Simulation summary

At the r2SCAN level, the (221) surface of Mg2Ag5 (C2/c) shows an E_surf of 1.00 J/m². At the r2SCAN level, Sc₃Mg₁₃ (Amm2, no. 38) shows a minimum eigenvalue of the electron-phonon resistivity tensor ρe-ph at 300 K of 25.53 micro-ohm cm. According to an independent-particle absorption spectrum (r2SCAN, shifted to r2SCAN+rVV10's gap), defect chalcopyrite ZnIn₂Se₄ has a calculated offset of the absorption edge above Eg of 0.06 eV. According to r2SCAN with the coupling to phonons, PmCu₃ (P6₃/mmc, no. 194) has an electronic heat capacity coefficient γel (r2SCAN functional) of 9.51 mJ/(mol K²). According to r2SCAN+rVV10, CdZnSb₂ (P2₁2₁2₁, no. 19) has a magnetic moment of 0.00 μB/atom. According to r2SCAN, Mg2MnFe3 (P63/mmc) has an atomic volume of 14.8 Å³/atom. According to HSEsol, In2TeSe (R3m) has a formation enthalpy of -0.51 eV/atom. At the r2SCAN level, the K₄MnBr₆ (11-20) surface (R-3c, no. 167) shows an E_surf of 0.16 J/m².